First-principles data

crystal & space group & case & method & wavenumber of the lowest-lying optical phonon at the Brillouin zone centre (negative if imaginary) [cm⁻¹] \\
\hline
2H-WSe$_{2}$ & P6$_{3}$/mmc, #194 & -2.25% biaxial strain in the (0001) plane & rev-vdW-DF2 & 13.51 \\
Ga$_{2}$AlN$_{2}$Sb & Cm, #8 & - & PET-MAD-S 1.6 (machine-learned potential) & 88.26 \\
titanium indium oxide TiInO$_{3}$ & R3c, #161 & - & SevenNet-l3i5 (machine-learned potential) & -145.5 \\
cadmium zinc oxide CdZnO$_{2}$ & P3m1, #156 & -2.25% biaxial strain in the (0001) plane & DFT-LDA & 57.31 \\
Pb$_{4}$TeSe$_{3}$ & Pm-3m, #221 & - & GFN1-xTB (tight binding) & -60.97 \\
indium gallium yttrium telluride In$_{2}$GaYTe$_{6}$ & P-6m2, #187 & - & MACE-MPA-0 (machine-learned potential) & -43.80 \\
CaMgSi & Pnma & +1.6% uniaxial strain along [001] & DFT (PBE) & 120.5 \\
1T-SnSSe & - & - & PBE+D3(BJ) & 143.0 \\
Mn2NiCo & Pmm2 & - & MEAM (force field) & 130.0 \\
BN & - & nanosheet, +3% biaxial strain in its plane & non-SCC DFTB+LJ (tight binding) & 706.5 \\
C & - & nanosheet, -2% uniaxial strain in its plane, at right angles to a shortest lattice vector & PET-OMAD-S (machine-learned potential) & 868.8 \\
thallium copper zirconium nitride TlCuZrN$_{2}$ & P-4m2, #115 & - & PET-OMat-S (machine-learned potential) & 34.75 \\
CuAu-ordered InGaSb2 & P-4m2 & +1% uniaxial strain along [110] & DFT (PBEsol) & 41.72 \\
Al$_{4}$As$_{3}$Sb & R3m, #160 & - & PET-OMAD-S (machine-learned potential) & 47.09 \\
mercury zinc sulfide HgZnS$_{2}$ & P3m1, #156 & +0.8% uniaxial strain along [0001] & Stillinger-Weber (force field) & 71.10 \\
Ti4C3N & Pm-3m & +1.5% uniaxial strain along [001] & DFT (PBEsol) & 281.3 \\